## MoC (molybdenum monocarbide) (P-6m2), vacancy-mediated migration of Ir, on C's site, paired with a vacancy of C
DFT (r2SCAN) results
Bader atomic charge of iridium in the transition-state configuration: -0.52 e
Ir magnetic moment at the saddle point: 0 μB
transition-state relaxation volume: 16.3 Å³
minimum Ir-C distance at the transition state: 2.10 Å
minimum Ir-Mo distance at the transition state: 2.28 Å

## TaC (tantalum carbide) (Fm-3m), vacancy-mediated migration of Ir, on C's site, paired with a vacancy of C
DFT (r2SCAN) results
Q_Bader(Ir), lowest-energy state: -1.55 e
magnetic moment of Ir in the lowest-energy state: 0 μB
ground-state relaxation volume: 13.7 Å³
minimum Ir-Ta distance in the ground state: 2.44 Å
minimum Ir-C distance in the ground state: 3.17 Å

## TaN (tantalum nitride) (P-6m2), Ir-for-Ta substitution
DFT (r2SCAN) results
Bader charge on Ir: 0.21 e
atomic magnetic moment of iridium: 0 μB
Ω_rel: 0.7 Å³
minimum Ir-N distance: 2.17 Å
minimum Ir-Ta distance: 2.66 Å

## Ir(111)-(2×2)-O (θ = 1/4, fcc sites), surface Ir atom (bonded to H and 9 Ir; 1.2 Å below the adsorbate-free surface's top heavy atom) beside reacted AlH3(NMe3) (split into C3H11AlN (on Ir and O) and H (on Ir)), coverage 0.98 per nm²
r2SCAN on r2SCAN+rVV10 geometries results
remark: other products may be lower
ground-state Bader charge of Ir: -0.01 e
QTAIM charge of Ir in the presence of the core hole, including the hole's charge: -0.20 e

## TiSi (titanium monosilicide) (Pnma), vacancy-mediated migration of Ir, on Si's site, paired with a vacancy of Si, axes b < c < a
DFT (r2SCAN) results
Bader atomic charge of iridium in the transition-state configuration: -1.92 e
Ir magnetic moment at the saddle point: 0.02 μB
transition-state relaxation volume: 1.0 Å³
minimum Ir-Si distance at the transition state: 2.37 Å
minimum Ir-Ti distance at the transition state: 2.55 Å

## W (tungsten) (Pm-3n), vacancy-mediated migration of Ir, on W's site, paired with a vacancy of W
DFT (r2SCAN) results
Q_Bader(Ir), lowest-energy state: -1.55 e
magnetic moment of Ir in the lowest-energy state: 0 μB
ground-state relaxation volume: -8.9 Å³
minimum Ir-W distance in the ground state: 2.76 Å